When a (110) slab of tetragonal Ti$_2$TaBi [No. 123] (7.4 Å film) is calculated with DFT (PBEsol), the density of states within about 0.2 eV of the Fermi level is 1.202 states/eV per atom. When the (11-20) surface of HfInSe2 [R3m] (5.4 Å film) is calculated with DFT-LDA, the density of states within about 0.2 eV of the Fermi level is 0.374 states/eV per atom.